Relaxed structures from a DFT study of these cases:
- Mg on Ga's site with added H near the interface of amorphous SiO2 on amorphous InGaZnO4
- Mg on Ga's site near the interface of amorphous SiO2 on amorphous InGaZnO4

They can include metastable forms and reference structures, such as a clean host or a free molecule. Learned potentials proposed many of the starting structures, and made any amorphous part.

A periodic cell (Ga19HIn20MgO150Si35Zn20), relaxed in r2SCAN:
246
Lattice="11 0 0 0 11 0 0 0 26.3236" pbc="T T T"
Si 9.313 10.095 0.107
O 4.743 10.305 0.054
O 7.621 9.984 0.172
O 6.714 1.909 0.39
O 9.758 0.566 0.453
O 1.535 7.487 0.506
Zn 8.831 2.164 0.608
O 4.633 3.768 0.557
Zn 0.444 5.788 0.581
Ga 6.275 0.173 0.714
O 2.15 2.52 0.709
O 2.091 10.446 0.792
In 5.398 5.812 0.927
O 9.538 6.033 0.98
O 6.634 7.486 1.152
O 9.995 9.044 1.167
In 8.629 7.578 1.894
Ga 0.903 8.721 1.896
Zn 2.987 3.891 1.962
In 1.877 1.015 2.176
O 9.034 3.249 2.183
O 1.055 4.744 2.192
O 6.047 10.805 2.476
O 4.288 5.417 2.672
Zn 4.606 9.391 2.664
O 2.695 8.463 2.815
Ga 10.681 3.623 2.86
O 5.999 2.861 3.15
O 10.948 7.475 3.08
O 0.718 10.251 3.122
O 0.439 2.023 3.32
O 3.5 10.939 3.298
O 3.128 2.544 3.419
Zn 7.853 2.507 3.484
Zn 3.652 7.008 3.733
O 8.166 8.579 3.652
Ga 5.548 4.525 3.773
Zn 7.404 10.315 3.839
O 7.008 5.646 3.882
Zn 0.788 5.912 3.913
In 5.02 1.225 3.979
Ga 2.237 9.857 4.132
O 8.548 0.847 4.233
O 5.129 8.24 4.215
O 10.355 4.531 4.497
In 10.627 0.615 4.651
Zn 6.835 7.437 4.819
In 9.961 8.188 4.786
O 2.414 6.143 4.942
Ga 2.538 2.204 5.146
O 6.164 10.921 5.256
O 1.738 0.552 5.367
O 4.766 4.593 5.441
In 8.398 4.967 5.352
O 7.287 3.175 5.576
O 2.659 9.015 5.678
O 8.58 6.984 5.816
O 10.562 9.848 5.766
O 4.242 1.891 5.886
Zn 5.037 9.365 5.917
O 0.217 7.006 6.096
O 1.826 3.561 6.223
O 10.086 1.839 6.321
Zn 10.83 3.637 6.346
Ga 3.136 4.942 6.258
In 7.904 1.234 6.367
Ga 1.937 7.522 6.497
Ga 5.645 3.515 6.721
O 6.19 7.969 6.863
In 1.978 10.471 7.23
O 9.424 4.798 7.256
O 3.201 6.423 7.391
Ga 10.048 6.605 7.508
O 8.115 10.469 7.488
Ga 4.496 0.961 7.639
O 6.112 1.847 7.599
Zn 9.998 9.823 7.634
O 4.253 10.136 7.551
O 6.498 4.946 7.694
O 3.934 3.886 7.867
Ga 7.502 8.762 7.889
Zn 5.237 6.618 7.955
O 2.729 1.243 8.15
O 1.613 8.581 8.146
O 9.224 8.089 8.264
Zn 10.314 1.631 8.365
O 8.454 2.255 8.44
Ga 2.35 2.992 8.44
O 0.303 10.966 8.444
Ga 7.936 4.091 8.63
O 0.526 3.214 8.719
O 0.466 6.082 8.711
Ga 6.825 1.49 9.403
In 2.307 6.968 9.414
O 4.365 7.618 9.477
O 6.859 8.962 9.638
O 5.036 0.708 9.658
Ga 10.79 4.653 9.655
In 4.758 9.61 9.725
Zn 4.787 4.037 9.783
O 6.589 3.343 9.924
O 8.995 4.894 9.905
Zn 0.957 9.688 9.997
O 3.088 3.019 10.227
H 6.597 7.37 10.277
O 3.561 5.524 10.572
O 6.435 6.499 10.721
O 2.854 10.151 10.726
O 7.683 0.668 10.807
In 8.433 9.579 10.927
O 10.354 10.373 10.856
In 3.197 1.141 11.032
O 1.43 8.024 11.079
O 0.553 4.988 11.317
O 9.743 2.514 11.448
Mg 8.129 5.837 11.379
Ga 4.741 6.723 11.429
Zn 2.366 4.266 11.534
O 9.126 7.484 11.669
In 7.694 2.624 11.841
Ga 10.584 0.916 11.854
O 1.283 1.635 11.976
O 4.715 8.525 12.058
O 5.636 2.365 12.265
In 0.143 6.967 12.352
Zn 10.565 3.847 12.607
O 7.546 4.536 12.66
In 2.692 8.973 12.755
O 7.56 9.492 12.825
O 3.572 1.04 13.122
O 4.559 5.719 13.112
O 9.926 0.039 13.42
O 2.186 6.872 13.382
Si 5.091 1.497 13.535
O 2.442 4.17 13.466
Ga 5.748 9.192 13.542
O 10.185 5.523 13.611
Zn 8.555 7.955 13.556
O 5.916 0.105 13.726
Zn 7.904 0.182 13.756
O 10.465 8.389 13.822
O 1.379 10.214 13.781
Si 3.095 5.624 13.912
In 1.876 2.024 14.008
O 8.194 2.06 14.045
In 5.987 4.217 13.961
O 10.832 2.695 14.151
Si 10.853 9.911 14.194
O 6.659 7.759 14.388
O 4.066 9.191 14.54
O 5.103 2.535 14.752
Si 9.438 2.556 14.984
Si 9.737 5.464 15.17
O 8.646 6.66 15.431
O 9.051 4.044 15.514
O 3.391 5.657 15.5
O 6.314 5.34 15.594
Si 6.994 6.758 15.635
O 10.397 10.096 15.753
O 2.096 2.039 15.985
O 0.035 5.669 16.102
Si 4.032 9.688 16.1
O 9.699 1.594 16.256
O 5.363 10.579 16.308
O 2.724 10.53 16.511
O 7.889 10.778 16.477
Si 9.49 0.049 16.683
Si 3.584 5.124 17.022
O 6.635 7.468 17.042
Si 2.451 1.014 17.148
O 4.377 3.738 17.057
O 4.176 8.46 17.129
Si 6.5 0.186 17.253
O 6.294 1.787 17.391
O 2.084 4.965 17.643
Si 0.567 5.523 17.611
Si 4.946 2.53 17.937
Si 5.246 7.513 17.882
O 3.769 1.423 18.021
O 4.462 6.109 17.974
O 1.243 0.947 18.222
O 9.889 10.791 18.219
O 0.548 7.016 18.254
O 10.573 4.57 18.476
O 6.462 10.546 18.742
Si 10.9 0.739 19.065
O 10.056 2.099 19.302
O 5.722 8.082 19.335
O 5.346 3.101 19.409
O 2.586 8.118 19.59
Si 1.132 7.407 19.696
Si 10.331 3.612 19.756
Si 5.856 9.61 19.905
O 4.329 9.972 20.332
O 3.119 4.057 20.416
O 0.27 0.072 20.481
O 0.146 8.435 20.464
O 1.31 6.061 20.564
O 0.651 3.544 20.675
Si 4.697 3.866 20.656
O 9.109 4.16 20.697
O 5.281 5.368 20.866
Si 3.317 8.83 20.857
Si 1.768 4.61 21.077
Si 0.596 9.744 21.323
O 6.713 9.773 21.259
O 4.035 7.66 21.738
O 2.165 9.583 21.706
O 4.938 3.017 22.012
Si 5.012 6.415 22.068
Si 8.81 3.983 22.276
O 6.472 6.979 22.43
O 7.521 3.05 22.514
O 1.921 4.738 22.675
O 10.817 9.822 22.715
Si 6.739 10.374 22.78
O 6.062 0.843 22.862
O 8.893 8.047 22.856
Si 6.091 2.442 22.981
O 10.142 3.426 23.001
O 8.525 5.417 23.046
O 8.32 10.615 23.101
Si 7.842 6.896 23.235
O 4.376 5.57 23.329
Si 9.426 9.488 23.413
O 6.07 9.382 23.846
Si 2.921 5.067 23.884
O 5.764 2.902 24.505
Si 10.561 3.433 24.572
O 2.36 6.348 24.719
O 0.732 2.346 24.803
O 2.963 3.699 24.77
O 7.566 6.94 24.843
O 9.699 9.446 24.996
O 2.991 0.929 25.112
O 2.827 9.088 25.067
O 10.901 4.923 25.168
O 9.128 3.164 25.326
Si 2.241 2.373 25.414
In 8.699 5.267 25.62
In 6.172 8.465 25.642
Si 2.742 7.579 25.703
Si 3.144 10.481 25.883
Si 5.937 3.226 26.079
O 4.295 7.29 26.192
O 6.87 4.562 26.308

A periodic cell (Ga19HIn20MgO150Si35Zn20, charge +2), relaxed in HSE06:
246
Lattice="11 0 0 0 11 0 0 0 26.3236" pbc="T T T"
O 6.871 4.522 0.035
Si 9.323 10.048 0.098
O 4.731 10.273 0.106
O 7.628 9.917 0.192
O 6.717 1.861 0.425
O 9.758 0.512 0.458
Zn 8.861 2.123 0.526
O 1.562 7.449 0.526
O 4.645 3.715 0.599
Zn 0.42 5.781 0.59
Ga 6.288 0.117 0.731
O 2.155 2.442 0.746
O 2.101 10.368 0.843
In 5.376 5.769 0.911
O 9.508 6.032 0.986
O 6.569 7.473 1.146
O 10.011 9.012 1.174
In 8.562 7.601 1.788
Ga 0.972 8.702 1.878
Zn 3.034 3.808 1.969
O 9.139 3.178 2.138
In 1.943 0.948 2.215
O 1.104 4.686 2.183
O 6.101 10.758 2.513
O 4.359 5.362 2.709
Zn 4.675 9.334 2.682
Ga 10.769 3.539 2.843
O 2.812 8.411 2.836
O 0.109 7.433 3.078
O 0.792 10.183 3.172
Zn 7.928 2.385 3.341
O 6.076 2.774 3.254
O 0.518 1.954 3.371
O 3.557 10.897 3.363
O 3.193 2.496 3.483
O 8.207 8.494 3.623
Ga 5.589 4.448 3.799
Zn 3.742 6.952 3.77
Zn 7.499 10.262 3.832
O 7.05 5.553 3.92
Zn 0.914 5.848 3.867
In 5.087 1.147 4.046
Ga 2.317 9.762 4.141
O 8.603 0.821 4.237
O 5.209 8.198 4.285
O 10.447 4.449 4.489
In 10.677 0.544 4.663
In 10.028 8.088 4.698
Zn 6.927 7.359 4.791
O 2.497 6.075 4.999
Ga 2.591 2.104 5.185
In 8.491 4.861 5.277
O 6.3 10.88 5.321
O 1.745 0.485 5.457
O 4.824 4.483 5.482
O 7.358 3.144 5.734
O 2.721 8.976 5.72
O 10.332 9.796 5.702
O 8.702 6.863 5.785
O 4.262 1.727 5.954
Zn 5.159 9.327 5.958
O 0.311 7.026 6.094
O 1.902 3.46 6.322
Zn 10.891 3.538 6.287
Ga 3.21 4.873 6.299
In 7.939 1.155 6.372
O 10.104 1.757 6.353
Ga 2.033 7.466 6.524
Ga 5.743 3.493 6.785
O 6.318 7.956 6.92
O 9.496 4.698 7.222
In 2.147 10.415 7.278
O 3.3 6.377 7.44
Ga 10.112 6.51 7.404
Zn 10.067 9.753 7.588
O 4.368 10.064 7.635
Ga 4.605 0.893 7.707
O 6.176 1.829 7.683
O 8.169 10.49 7.726
O 6.531 4.937 7.802
O 3.995 3.837 7.892
Zn 5.303 6.602 7.918
Ga 7.595 8.753 7.947
O 1.773 8.52 8.199
O 2.857 1.175 8.344
Zn 10.411 1.565 8.345
O 9.291 7.961 8.261
Ga 2.392 2.953 8.432
O 0.41 10.868 8.371
O 8.54 2.216 8.56
Ga 8.044 4.048 8.556
O 0.5 6.051 8.715
O 0.574 3.164 8.825
In 2.375 6.919 9.445
Ga 6.939 1.48 9.489
O 4.628 7.489 9.608
Ga 10.781 4.648 9.685
O 5.249 0.557 9.753
Zn 4.829 4.051 9.771
O 8.957 5.076 9.805
O 7.123 8.69 9.783
In 4.885 9.505 9.841
O 6.641 3.327 9.941
Zn 1.026 9.721 10.012
H 10.009 7.729 10.142
O 3.159 3.034 10.241
Mg 8.012 6.742 10.325
O 3.564 5.534 10.628
O 10.412 10.624 10.728
O 2.938 10.13 10.76
In 3.15 1.13 10.921
In 8.53 9.808 10.931
O 9.574 7.713 11.011
O 7.78 0.824 11.053
O 1.505 8.049 11.095
O 0.586 5.085 11.316
O 6.51 5.912 11.309
O 9.76 2.831 11.398
Zn 2.376 4.243 11.542
Ga 4.775 6.684 11.516
Ga 10.559 1.175 11.74
In 7.733 3.103 11.758
O 1.29 1.763 11.932
O 4.775 8.503 12.093
O 5.752 2.667 12.427
O 7.131 5.158 12.389
In 0.219 7 12.377
Zn 10.693 4.01 12.687
In 2.714 9.035 12.776
O 7.603 9.428 12.771
O 3.614 1.185 12.976
O 9.877 0.227 13.248
Zn 7.851 0.471 13.228
O 4.414 5.787 13.21
Si 5.1 1.593 13.507
O 2.314 4.258 13.49
O 2.094 6.983 13.505
O 10.358 8.565 13.538
O 5.948 0.2 13.557
O 10.106 5.685 13.619
Ga 5.772 9.275 13.557
O 1.322 10.319 13.692
O 8.185 2.359 13.823
In 1.882 2.032 13.977
In 5.714 4.266 14.002
Si 2.957 5.692 13.997
Si 10.771 10.07 14.014
O 10.832 2.765 14.133
Zn 8.539 8.285 14.056
O 4.055 9.331 14.49
O 6.647 7.996 14.648
O 4.982 2.518 14.8
Si 9.395 2.663 14.893
Si 9.723 5.564 15.201
O 9.04 4.138 15.477
O 6.391 5.382 15.469
O 8.642 6.774 15.509
O 10.174 10.118 15.532
O 3.31 5.668 15.562
Si 6.972 6.809 15.732
O 2.076 2.014 15.933
O 9.531 1.611 16.093
O 0.019 5.727 16.124
Si 4.034 9.749 16.087
O 5.333 10.681 16.264
O 2.708 10.538 16.53
Si 9.396 0.08 16.591
O 7.817 10.758 16.584
O 4.245 8.475 17.033
Si 2.451 1.042 17.136
O 4.393 3.817 17.083
Si 3.496 5.138 17.093
O 6.61 7.303 17.207
Si 6.435 0.237 17.293
O 6.287 1.845 17.407
O 2.001 4.892 17.666
Si 0.508 5.512 17.653
Si 5.177 7.52 17.942
O 3.771 1.474 17.977
Si 4.941 2.584 17.956
O 4.301 6.175 18.035
O 9.983 10.81 18.051
O 1.267 1.031 18.222
O 0.535 6.992 18.3
O 10.483 4.562 18.466
O 6.305 10.601 18.77
Si 10.908 0.739 19.005
O 10.025 2.072 19.254
O 5.318 3.126 19.434
O 5.614 8.139 19.37
O 2.54 8.128 19.642
Si 10.274 3.581 19.741
Si 1.106 7.38 19.751
Si 5.755 9.66 19.953
O 0.238 0.009 20.392
O 4.241 10.002 20.419
O 3.079 3.991 20.46
O 0.091 8.381 20.508
O 0.602 3.529 20.643
O 1.313 6.028 20.597
Si 4.662 3.866 20.693
O 9.056 4.1 20.692
O 5.196 5.387 20.874
Si 3.249 8.837 20.924
Si 1.726 4.561 21.101
Si 0.525 9.727 21.313
O 6.653 9.8 21.278
O 3.984 7.671 21.794
O 2.076 9.568 21.756
O 4.95 3.031 22.042
Si 4.948 6.411 22.097
Si 8.79 3.949 22.279
O 6.414 6.947 22.473
O 7.525 3 22.553
O 1.866 4.661 22.703
O 10.707 9.871 22.672
Si 6.666 10.365 22.812
O 6.002 0.834 22.902
O 8.837 8.029 22.86
Si 6.082 2.428 23.011
O 10.144 3.426 22.99
O 8.495 5.39 23.025
Si 7.808 6.858 23.232
O 8.234 10.583 23.175
O 4.31 5.541 23.335
Si 9.364 9.469 23.416
Si 2.871 5.016 23.898
O 5.977 9.371 23.862
O 5.767 2.884 24.54
Si 10.55 3.428 24.559
O 2.311 6.303 24.728
O 0.703 2.335 24.846
O 2.934 3.662 24.811
O 7.549 6.895 24.848
O 9.694 9.4 24.99
O 2.948 0.873 25.149
O 2.827 9.047 25.089
O 10.865 4.907 25.186
O 9.102 3.159 25.285
Si 2.216 2.327 25.442
In 8.684 5.241 25.625
In 6.138 8.416 25.612
Si 2.736 7.528 25.693
Si 3.139 10.43 25.911
Si 5.947 3.183 26.11
O 4.289 7.218 26.155

A periodic cell (Ga19HIn20MgO150Si35Zn20, charge +2), relaxed in HSE06:
246
Lattice="11 0 0 0 11 0 0 0 26.3236" pbc="T T T"
O 6.901 4.532 -0.001
Si 9.355 10.027 0.069
O 4.745 10.275 0.138
O 7.659 9.927 0.176
O 9.818 0.483 0.433
O 6.769 1.878 0.441
Zn 8.934 2.091 0.41
O 1.578 7.448 0.522
O 4.705 3.696 0.633
Zn 0.458 5.775 0.551
Ga 6.321 0.124 0.703
O 2.163 2.449 0.731
O 2.108 10.377 0.818
In 5.427 5.774 0.92
O 9.548 6.009 0.968
O 6.639 7.46 1.136
O 10.05 8.993 1.14
In 8.635 7.578 1.81
Zn 3.052 3.817 1.946
Ga 0.954 8.698 1.878
O 9.23 3.139 2.029
In 1.937 0.945 2.187
O 1.138 4.702 2.175
O 6.127 10.813 2.493
Zn 4.657 9.363 2.61
O 4.379 5.372 2.708
Ga 10.81 3.542 2.821
O 2.766 8.423 2.808
O 0.047 7.453 3.102
O 0.783 10.224 3.144
Zn 8.019 2.332 3.172
O 3.553 10.894 3.333
O 0.585 1.988 3.409
O 3.277 2.511 3.451
O 6.245 2.798 3.578
O 8.233 8.553 3.591
Zn 3.707 6.981 3.745
Ga 5.593 4.492 3.823
Zn 7.515 10.303 3.837
O 7.093 5.537 3.858
Zn 0.883 5.87 3.851
In 5.094 1.131 4.001
Ga 2.295 9.772 4.124
O 5.191 8.226 4.2
O 8.616 0.883 4.292
O 10.419 4.442 4.452
In 10.715 0.555 4.693
Zn 6.893 7.396 4.694
In 9.98 8.082 4.771
O 2.473 6.094 4.976
Ga 2.62 2.142 5.146
In 8.499 4.91 5.276
O 6.304 10.9 5.284
O 1.81 0.514 5.444
O 4.87 4.553 5.519
O 2.665 8.942 5.677
O 10.495 9.773 5.725
O 8.536 6.916 5.752
O 4.319 1.811 5.92
Zn 5.152 9.376 5.904
O 0.245 6.956 6.126
O 10.136 1.802 6.33
O 1.97 3.494 6.314
Zn 10.949 3.574 6.301
Ga 3.236 4.936 6.28
In 7.983 1.161 6.447
O 7.318 3.501 6.463
Ga 1.971 7.46 6.521
Ga 5.454 3.152 6.686
O 6.257 8.022 6.867
O 9.557 4.739 7.162
In 2.147 10.378 7.256
O 3.271 6.39 7.442
H 7.3 6.192 7.515
Ga 10.223 6.468 7.593
Zn 10.118 9.654 7.623
O 4.277 9.985 7.575
O 8.264 10.405 7.588
O 6.178 1.601 7.685
O 4.115 3.826 7.913
Ga 7.564 8.751 7.918
Ga 4.635 0.701 7.978
Zn 5.147 6.898 8.012
O 1.663 8.466 8.162
O 2.878 1.16 8.34
Zn 10.463 1.509 8.331
O 6.918 5.774 8.302
O 9.236 7.883 8.307
Ga 2.456 2.946 8.431
Ga 8.073 3.962 8.374
O 0.443 10.836 8.37
O 8.586 2.088 8.515
O 0.622 3.095 8.774
O 0.571 5.904 8.765
Ga 6.997 1.445 9.504
In 2.317 6.915 9.495
O 9.017 4.88 9.736
O 4.448 7.576 9.689
O 7.015 8.799 9.711
O 5.258 0.515 9.819
O 6.675 3.334 9.757
Ga 10.807 4.475 9.771
Zn 4.854 4.013 9.896
Zn 0.972 9.687 10.027
Mg 8.033 6.569 10.123
O 3.139 3.014 10.247
In 4.942 9.492 10.159
O 3.595 5.495 10.607
O 10.336 10.556 10.676
O 2.893 10.108 10.842
O 7.843 0.851 11.047
In 2.99 1.119 10.953
In 8.536 9.613 10.954
O 1.399 8.04 11.08
O 6.458 5.85 11.25
O 0.621 5.053 11.321
O 9.807 2.854 11.393
O 9.093 7.549 11.458
Zn 2.435 4.259 11.593
Ga 4.755 6.659 11.551
Ga 10.409 1.115 11.695
In 7.767 3.146 11.702
O 1.172 1.635 11.919
O 4.747 8.493 12.131
O 5.721 2.696 12.298
In 0.039 6.988 12.268
O 7.105 5.156 12.353
O 7.481 9.521 12.735
Zn 10.893 3.951 12.783
In 2.627 8.987 12.833
O 3.554 1.266 12.958
O 9.801 0.165 13.226
Zn 7.777 0.48 13.182
O 4.363 5.783 13.209
Si 5.066 1.663 13.428
Zn 8.432 7.912 13.414
O 5.855 0.242 13.517
O 2.205 4.314 13.493
O 2.046 7.016 13.476
O 10.153 5.609 13.612
O 10.342 8.528 13.587
Ga 5.748 9.306 13.597
O 1.25 10.363 13.748
O 8.153 2.37 13.778
In 1.708 1.621 14.002
In 5.735 4.32 13.99
Si 2.886 5.714 13.991
Si 10.673 10.029 14.046
O 10.802 2.634 14.157
O 6.63 7.863 14.429
O 4.011 9.335 14.506
O 5.039 2.57 14.733
Si 9.343 2.641 14.883
Si 9.73 5.556 15.18
O 8.648 6.762 15.408
O 9.049 4.125 15.461
O 6.394 5.387 15.502
O 3.279 5.708 15.552
Si 7.005 6.831 15.639
O 10.209 10.175 15.585
O 2.111 1.99 15.897
O 9.414 1.617 16.114
O 0.015 5.725 16.124
Si 3.991 9.743 16.107
O 5.3 10.661 16.27
Si 9.349 0.08 16.61
O 2.667 10.53 16.555
O 7.78 10.718 16.592
O 4.357 3.8 17.048
Si 2.427 1.048 17.139
Si 3.507 5.153 17.064
O 6.612 7.434 17.075
O 4.187 8.473 17.057
Si 6.411 0.228 17.287
O 6.253 1.835 17.384
Si 0.513 5.519 17.643
O 2.022 4.939 17.683
Si 4.915 2.583 17.933
Si 5.208 7.533 17.884
O 3.739 1.476 17.993
O 4.385 6.155 17.985
O 9.924 10.83 18.083
O 1.216 1.067 18.194
O 0.505 6.989 18.316
O 10.504 4.548 18.455
O 6.29 10.621 18.78
Si 10.88 0.75 19.006
O 10.003 2.078 19.293
O 5.655 8.128 19.326
O 5.304 3.134 19.409
O 2.532 8.102 19.642
Si 10.285 3.59 19.737
Si 1.088 7.375 19.757
Si 5.763 9.64 19.934
O 0.264 0.019 20.382
O 4.247 9.971 20.401
O 3.091 4.026 20.477
O 0.087 8.393 20.51
O 0.615 3.533 20.641
O 1.29 6.039 20.633
Si 4.675 3.873 20.677
O 9.066 4.134 20.68
O 5.235 5.385 20.866
Si 3.251 8.816 20.912
Si 1.727 4.572 21.109
Si 0.54 9.737 21.301
O 6.648 9.773 21.275
O 3.995 7.656 21.784
O 2.088 9.559 21.751
O 4.973 3.035 22.028
Si 4.969 6.407 22.082
Si 8.806 3.955 22.259
O 7.549 2.998 22.547
O 6.429 6.955 22.471
O 1.876 4.655 22.718
O 10.723 9.894 22.663
O 8.862 8.025 22.822
Si 6.669 10.356 22.798
O 6.017 0.831 22.881
O 10.176 3.438 22.948
Si 6.102 2.424 22.991
O 8.51 5.387 23.028
Si 7.831 6.862 23.21
O 8.239 10.572 23.163
O 4.337 5.535 23.325
Si 9.379 9.466 23.386
Si 2.902 5.015 23.894
O 5.98 9.388 23.877
O 5.794 2.858 24.536
Si 10.591 3.444 24.51
O 2.356 6.297 24.743
O 0.737 2.345 24.814
O 2.978 3.664 24.817
O 7.589 6.91 24.83
O 9.704 9.373 24.962
O 2.983 0.877 25.141
O 2.867 9.042 25.09
O 9.133 3.175 25.223
O 10.901 4.916 25.152
Si 2.244 2.329 25.425
In 8.719 5.252 25.592
In 6.188 8.404 25.605
Si 2.769 7.528 25.704
Si 3.161 10.432 25.903
Si 5.987 3.186 26.096
O 4.321 7.225 26.186

A periodic cell (Ga19HIn20MgO150Si35Zn20, charge +1, net moment 1 μB), relaxed in HSE06:
246
Lattice="11 0 0 0 11 0 0 0 26.3236" pbc="T T T"
O 6.871 4.557 0.02
Si 9.309 10.082 0.082
O 4.732 10.317 0.082
O 7.615 9.963 0.164
O 9.74 0.556 0.4
O 6.705 1.903 0.405
O 1.569 7.489 0.524
Zn 8.84 2.162 0.578
O 4.637 3.77 0.574
Zn 0.437 5.815 0.585
Ga 6.281 0.162 0.716
O 2.169 2.486 0.731
O 2.1 10.42 0.825
In 5.399 5.811 0.918
O 9.529 6.059 0.998
O 6.633 7.484 1.136
O 10.001 9.062 1.167
In 8.616 7.623 1.855
Ga 0.979 8.75 1.888
Zn 3.038 3.863 1.968
In 1.946 1.003 2.207
O 9.106 3.206 2.183
O 1.099 4.733 2.177
O 6.106 10.8 2.49
O 4.373 5.412 2.699
Zn 4.674 9.394 2.691
Ga 10.748 3.598 2.849
O 2.789 8.471 2.828
O 0.062 7.496 3.076
O 6.066 2.841 3.216
O 0.797 10.251 3.152
O 0.508 2.01 3.341
O 3.561 10.953 3.334
O 3.195 2.546 3.461
Zn 7.924 2.467 3.475
Zn 3.738 7.009 3.75
O 8.222 8.545 3.666
Ga 5.611 4.512 3.803
Zn 7.474 10.305 3.844
O 7.07 5.622 3.945
Zn 0.889 5.91 3.87
In 5.085 1.212 4.024
Ga 2.314 9.838 4.142
O 8.622 0.83 4.264
O 5.207 8.241 4.253
O 10.427 4.531 4.476
In 10.706 0.602 4.664
Zn 6.913 7.414 4.845
In 10.039 8.159 4.751
O 2.493 6.143 4.957
Ga 2.62 2.203 5.185
In 8.482 4.931 5.344
O 6.242 10.918 5.277
O 1.804 0.563 5.427
O 4.841 4.566 5.479
O 7.374 3.159 5.635
O 2.731 9.033 5.702
O 10.565 9.831 5.733
O 8.705 6.94 5.842
O 4.308 1.867 5.948
Zn 5.131 9.364 5.945
O 0.304 7.028 6.098
O 10.179 1.85 6.313
O 1.929 3.566 6.267
Zn 10.938 3.64 6.264
Ga 3.221 4.957 6.283
In 7.988 1.214 6.376
Ga 2.018 7.53 6.495
Ga 5.728 3.506 6.763
O 6.293 7.966 6.901
O 9.523 4.744 7.244
In 2.116 10.494 7.259
O 3.266 6.442 7.41
Ga 10.087 6.587 7.44
O 8.211 10.473 7.526
O 6.213 1.834 7.639
Zn 10.092 9.809 7.607
O 4.329 10.143 7.589
Ga 4.602 0.963 7.696
O 6.599 4.906 7.746
O 4.053 3.937 7.93
Ga 7.585 8.777 7.93
Zn 5.328 6.61 7.98
O 1.707 8.601 8.159
O 2.857 1.266 8.306
Zn 10.482 1.657 8.309
O 9.299 8.061 8.296
O 0.417 10.957 8.409
O 8.58 2.169 8.472
Ga 2.507 3.049 8.527
Ga 8.054 4.006 8.582
O 0.455 6.134 8.741
O 0.676 3.227 8.83
Ga 6.953 1.422 9.442
In 2.316 7.019 9.412
O 4.494 7.573 9.531
O 5.183 0.652 9.708
Ga 10.836 4.671 9.656
O 6.947 9.043 9.655
In 4.851 9.571 9.744
O 6.754 3.235 9.932
Zn 5.005 4.158 9.896
O 9.023 4.909 9.865
Zn 1.007 9.741 10.001
H 9.585 7.504 10.155
O 3.293 3.095 10.313
O 3.308 5.688 10.666
O 2.943 10.152 10.742
O 6.114 5.72 10.81
O 10.359 10.478 10.768
In 3.238 1.154 10.944
In 8.455 9.684 10.928
O 7.743 0.724 11.01
Mg 8.006 6.002 11.088
O 9.302 7.52 11.091
O 1.425 8.1 11.118
O 0.534 5.039 11.346
O 9.776 2.649 11.435
Ga 4.684 6.7 11.418
Zn 2.363 4.27 11.555
Ga 10.596 1.026 11.754
In 7.747 2.82 11.793
O 1.318 1.669 11.923
O 4.75 8.463 12.108
O 5.733 2.552 12.385
In 0.213 6.954 12.363
O 7.401 4.837 12.557
Zn 10.637 3.915 12.653
In 2.706 9 12.745
O 7.592 9.35 12.814
O 3.62 1.125 13.03
O 4.444 5.724 13.175
O 9.911 0.131 13.298
Zn 7.883 0.305 13.358
Si 5.119 1.534 13.528
O 2.336 4.207 13.504
O 2.108 6.924 13.473
O 5.948 0.126 13.585
O 10.071 5.619 13.6
O 10.357 8.473 13.582
Ga 5.743 9.201 13.568
O 1.337 10.222 13.747
O 8.201 2.174 13.903
In 5.801 4.231 13.934
In 1.897 2.027 13.965
Si 2.996 5.649 13.974
O 10.845 2.723 14.144
Zn 8.536 8.218 14.097
Si 10.791 9.972 14.061
O 4.045 9.273 14.512
O 6.635 7.937 14.678
O 5.07 2.499 14.794
Si 9.421 2.57 14.916
Si 9.7 5.481 15.181
O 9.025 4.051 15.469
O 6.322 5.333 15.5
O 8.617 6.682 15.514
O 3.313 5.664 15.553
O 10.178 10.025 15.58
Si 6.949 6.739 15.751
O 2.102 1.966 15.925
O 9.623 1.549 16.14
O 10.997 5.665 16.105
Si 4.037 9.707 16.096
O 5.328 10.656 16.271
Si 9.417 0.023 16.619
O 2.712 10.487 16.56
O 7.826 10.751 16.573
Si 2.454 1.002 17.134
O 4.365 3.778 17.077
Si 3.499 5.119 17.072
O 4.27 8.447 17.057
O 6.629 7.251 17.234
Si 6.438 0.215 17.286
O 6.281 1.819 17.419
Si 0.503 5.489 17.63
O 2.001 4.888 17.654
O 3.765 1.439 17.991
Si 4.927 2.557 17.951
O 4.31 6.137 18.037
Si 5.193 7.479 17.956
O 9.968 10.76 18.097
O 1.255 0.996 18.208
O 0.514 6.978 18.267
O 10.492 4.541 18.467
O 6.325 10.564 18.76
Si 10.907 0.716 19.011
O 10.034 2.055 19.259
O 5.302 3.111 19.427
O 5.626 8.106 19.386
O 2.527 8.112 19.609
Si 10.283 3.565 19.744
Si 1.087 7.374 19.715
Si 5.757 9.637 19.944
O 0.252 0.014 20.41
O 4.236 9.981 20.384
O 3.077 4.013 20.465
O 0.083 8.386 20.474
O 1.283 6.027 20.569
O 0.606 3.522 20.656
Si 4.659 3.86 20.685
O 9.06 4.083 20.687
O 5.22 5.372 20.867
Si 3.245 8.815 20.889
Si 1.718 4.575 21.098
Si 0.529 9.713 21.305
O 6.639 9.807 21.275
O 2.081 9.54 21.736
O 3.979 7.65 21.757
O 4.941 3.018 22.031
Si 4.957 6.407 22.078
Si 8.786 3.952 22.275
O 7.517 3.006 22.545
O 6.414 6.962 22.452
O 1.858 4.715 22.697
O 10.724 9.848 22.672
O 8.836 8.037 22.838
Si 6.674 10.373 22.807
O 6.007 0.84 22.918
Si 6.076 2.437 23.01
O 10.13 3.433 23.004
O 8.49 5.403 22.99
O 8.249 10.595 23.137
Si 7.808 6.866 23.214
O 4.317 5.548 23.32
Si 9.366 9.472 23.404
Si 2.874 5.047 23.892
O 6.003 9.37 23.857
O 5.758 2.918 24.527
Si 10.542 3.457 24.573
O 2.339 6.335 24.735
O 0.701 2.367 24.846
O 2.933 3.686 24.786
O 7.557 6.905 24.828
O 9.675 9.406 24.98
O 2.947 0.907 25.126
O 2.832 9.08 25.081
O 10.869 4.944 25.174
O 9.107 3.197 25.322
Si 2.217 2.359 25.432
In 8.691 5.279 25.647
In 6.175 8.445 25.626
Si 2.753 7.568 25.7
Si 3.14 10.469 25.899
Si 5.939 3.225 26.099
O 4.307 7.268 26.169
